First-principles data

According to HSE06 ΔSCF on r²SCAN+rVV10 geometries, a surface O atom (bonded to 2 Si, and to S of the adsorbate; 2.7 Å below the adsorbate-free surface's top heavy atom) beside adsorbed atomic S on (101) surface of α-cristobalite SiO2 bearing 2.4 trimethylsiloxy and 2.4 OH groups per square nanometer (coverage 0.61 × 10¹⁴ cm⁻²) (remark: its lab check passed, but had no case like this; one of several forms of this termination; at best metastable, as a reacted form is lower) has an O 1s BE (vs. E_vac of the adsorbate-free surface, one-point calibration to experiment) of 538.76 eV and a binding energy offset of the oxygen 1s photoemission peak from the substrate's own peak of 1.54 eV.
At the r²SCAN ΔSCF on r²SCAN+rVV10 geometries level, an O atom (bonded to H and Si, and to Mo of the surface) of intact adsorbed SiMe3(OH) on pristine Mo(110) (coverage 0.89 × 10¹⁴ cm⁻²) (remark: its lab check passed, but had no case like this) shows an EB(O 1s) (EF = 0, calibrated to one experimental line) of 532.78 eV.
According to r²SCAN ΔSCF on r²SCAN+rVV10 geometries, a surface O atom (bonded to 2 Cu, and to Si of the adsorbate; level with the adsorbate-free surface's top heavy atom) beside reacted SiH2(NEt2)2 (split into C8H21N2Si (on Cu and O) and H (on Cu)) on bare Cu2O(111) (coverage 0.81 per nm²) (remark: its lab check passed, but had no case like this; another termination may be more stable; the surface is metastable, as it has a lower form; includes a rearrangement of the slab; other products may be lower) has an O 1s BE (vs. E_vac of the adsorbate-free surface, one-point calibration to experiment) of 536.32 eV, a binding energy offset of the oxygen 1s photoemission peak from the substrate's own peak of 0.59 eV, an initial-state O 1s chemical shift referenced to the substrate signal of -0.28 eV and an O 1s final-state shift vs. the substrate line of 0.87 eV.
At the r²SCAN ΔSCF on r²SCAN+rVV10 geometries level, an O atom (in C5H7O2; bonded to C, and to 2 La of the surface) of reacted acetylacetone (enol) (split into C5H7O2 (on La) and H (on O)) on hydroxylated hexagonal La2O3(0001), with 10.0 OH per nm² (coverage 0.83 per nm²) (remark: its lab check passed, but had no case like this; one of several forms of this termination; the surface is metastable, as it has a lower form; other products may be lower; a little less sure, as it converged slowly) shows an O 1s BE (vs. E_vac of the adsorbate-free surface, one-point calibration to experiment) of 535.33 eV.
According to HSE06 ΔSCF on r²SCAN+rVV10 geometries, a surface O atom (bonded to Ga and 2 In; 3.2 Å below the adsorbate-free surface's top heavy atom) beside the adsorbed product of the step O-H* + O-ZnEt* → (O)2Zn* + C2H6 (earlier: ZnEt2 binds at O-H and loses Et as C2H6) on OH-terminated amorphous InGaZnO4 (6.9 OH nm⁻²) (coverage 0.86 × 10¹⁴ cm⁻²) (remark: its lab check passed, but had no case like this; one small patch, and a learned potential made the glass; the surface is metastable, as it has a lower form; the product may have lower forms) has an O 1s BE (vs. E_vac of the adsorbate-free surface, one-point calibration to experiment) of 534.29 eV and a binding energy offset of the oxygen 1s photoemission peak from the substrate's own peak of -0.25 eV.
At the r²SCAN ΔSCF on r²SCAN+rVV10 geometries level, a surface O atom (bonded to H and 2 Zn; accepting an H bond from O; 0.2 Å above the adsorbate-free surface's top heavy atom) beside the adsorbed product of the step O-H* + In(NMe2)3 → O-In(NMe2)2* + HNMe2 on hydroxylated wurtzite ZnO(0001), with 5.6 bridging OH per nm² (coverage 0.92 per nm²) (remark: its lab check passed, but had no case like this; the slab has an unscreened polarization field; the slab's own field lowers the top's lines by roughly 0.2 eV against the substrate's; the product may have lower forms; less sure, as electrons probably drifted into a level that the hole pulls down) shows an O 1s BE (vs. E_vac of the adsorbate-free surface, one-point calibration to experiment) of 534.59 eV and a binding energy offset of the oxygen 1s photoemission peak from the substrate's own peak of 1.32 eV.
At the r²SCAN ΔSCF on r²SCAN+rVV10 geometries level, a surface O atom (bonded to 2 Al, and to Al of the adsorbate; 2.2 Å below the adsorbate-free surface's top heavy atom) beside the adsorbed product of the step O-H* + AlMe3 → O-AlMe2* + CH4 on OH-terminated amorphous Al2O3 (7.2 OH nm⁻²) (coverage 0.90 × 10¹⁴ cm⁻²) (remark: its lab check passed, but had no case like this; one small patch, and a learned potential made the glass; the surface is metastable, as it has a lower form; the product may have lower forms) shows an O 1s BE (vs. E_vac of the adsorbate-free surface, one-point calibration to experiment) of 536.65 eV, a binding energy offset of the oxygen 1s photoemission peak from the substrate's own peak of 0.62 eV, an initial-state O 1s chemical shift referenced to the substrate signal of 0.59 eV and an O 1s final-state shift vs. the substrate line of 0.03 eV.
At the r²SCAN ΔSCF on r²SCAN+rVV10 geometries level, an O atom (in a molecule with no bond to the surface; bonded to H and C; accepting an H bond from N, donating an H bond to N) of intact adsorbed EtOH on a-Si3N4 with 4.3 NH2/nm² and 4.3 NH/nm² (coverage 0.86 × 10¹⁴ cm⁻²) (remark: its lab check passed, but had no case like this; one small patch, and a learned potential made the glass; the surface is metastable, as it has a lower form) shows an O 1s BE (vs. E_vac of the adsorbate-free surface, one-point calibration to experiment) of 536.39 eV.
At the PBEsol ΔSCF on r²SCAN+rVV10 geometries level, a surface O atom (bonded to H and 2 Hf; 0.1 Å above the adsorbate-free surface's top heavy atom) beside reacted CF3COOH (split into C2F3O2 (on Hf) and H (on O)) on clean (-111)-oriented monoclinic HfO2 surface (coverage 0.76 × 10¹⁴ cm⁻²) (remark: its lab check passed, but had no case like this; other products may be lower) shows an O 1s BE (vs. E_vac of the adsorbate-free surface, one-point calibration to experiment) of 537.17 eV and a binding energy offset of the oxygen 1s photoemission peak from the substrate's own peak of 1.52 eV.
According to HSE06 ΔSCF on r²SCAN+rVV10 geometries, a surface O atom (bonded to H and Zr, and to C of the adsorbate; donating an H bond to O; 0.5 Å above the adsorbate-free surface's top heavy atom) beside intact adsorbed acetone on hydroxyl-covered monoclinic ZrO2(-111) with a bridging OH density of 4.5 × 10¹⁴ cm⁻² (coverage 0.75 × 10¹⁴ cm⁻²) (remark: its lab check passed, but had no case like this; a bond of the surface opens) has an O 1s BE (vs. E_vac of the adsorbate-free surface, one-point calibration to experiment) of 537.17 eV and a binding energy offset of the oxygen 1s photoemission peak from the substrate's own peak of 2.53 eV.
At the r²SCAN ΔSCF on r²SCAN+rVV10 geometries level, an O atom (bonded to 3 Pd of the surface) of reacted O3 (split into O2 (on Pd) and O (on Pd)) on pristine Pd(111) (coverage 0.95 × 10¹⁴ cm⁻²) (remark: other products may be lower) shows an EB(O 1s) (EF = 0, calibrated to one experimental line) of 529.41 eV.
According to HSE06 ΔSCF on r²SCAN+rVV10 geometries, an O atom (in C2H6GaO3; bonded to O and C) of the adsorbed product of the step O-GaMe2* + O3 → O-GaMe(OOOMe)* (earlier: GaMe3 binds at O-H and loses Me as CH4) on hydroxylated β-Ga2O3(010), with 5.8 terminal OH and 5.8 bridging OH per nm² (coverage 0.73 per nm²) (remark: its lab check passed, but had no case like this; the product may have lower forms; less sure, as electrons probably drifted into a level that the hole pulls down) has an O 1s BE (vs. E_vac of the adsorbate-free surface, one-point calibration to experiment) of 538.97 eV and a binding energy offset of the oxygen 1s photoemission peak from the substrate's own peak of 3.22 eV.
At the HSE06 ΔSCF on r²SCAN+rVV10 geometries level, a surface O atom (bonded to 2 H and Al; donating an H bond to Cl, donating an H bond to O; level with the adsorbate-free surface's top heavy atom) beside intact adsorbed AlCl3 on AlN(0001) with H2O adsorbed on a quarter of the first-layer Al atoms and OH on all the others (coverage 1.00 × 10¹⁴ cm⁻²) (remark: its lab check passed, but had no case like this; the slab has an unscreened polarization field; the surface is metastable, as it has a lower form; the slab's own field lowers the top's lines by roughly 0.55 eV against the substrate's; a bond of the surface opens) shows an O 1s BE (vs. E_vac of the adsorbate-free surface, one-point calibration to experiment) of 537.77 eV.
At the r²SCAN ΔSCF on r²SCAN+rVV10 geometries level, an O atom (bonded to H and C, and to Y of the surface) of intact adsorbed HCOOH on pristine bixbyite-type Y2O3(111) (coverage 0.52 × 10¹⁴ cm⁻²) (remark: its lab check passed, but had no case like this; at best metastable, as a reacted form is lower) shows an O 1s BE (vs. E_vac of the adsorbate-free surface, one-point calibration to experiment) of 537.42 eV, a binding energy offset of the oxygen 1s photoemission peak from the substrate's own peak of 3.61 eV, an initial-state O 1s chemical shift referenced to the substrate signal of 2.05 eV and an O 1s final-state shift vs. the substrate line of 1.56 eV.
According to LAK ΔSCF on r²SCAN geometries, an O atom (bonded to 1 Si at 1.57 Å and 1 La at 2.19 Å with an angle of 148°; bonded to the added La; 3.7 Å into the amorphous SiO2 from the electrode's outer plane) at La on Si's site (2.8 Å into the amorphous SiO2 from the electrode's outer plane) in a stack of Ru(0001)/a-SiO2/Ru(0001) stack with 1.1 extra O atoms per nm² (remark: atoms' shifts narrowly missed their lab check; one small model of the interface; the oxide's binding energies are probably too high) has an O 1s core-electron binding energy (CEBE) from the Fermi level, with one-line calibration to experiment of 530.26 eV.
According to r²SCAN ΔSCF on r²SCAN+rVV10 geometries, a surface O atom (bonded to 3 Ti, and to Hf of the adsorbate; 0.8 Å below the adsorbate-free surface's top heavy atom) beside intact adsorbed HfCl4 on bare, unpassivated (101) surface of the anatase polymorph of TiO2 (coverage 0.86 × 10¹⁴ cm⁻²) (remark: its lab check passed, but had no case like this) has an O 1s BE (vs. E_vac of the adsorbate-free surface, one-point calibration to experiment) of 535.69 eV, a binding energy offset of the oxygen 1s photoemission peak from the substrate's own peak of 0.11 eV, an initial-state O 1s chemical shift referenced to the substrate signal of 0.01 eV and an O 1s final-state shift vs. the substrate line of 0.10 eV.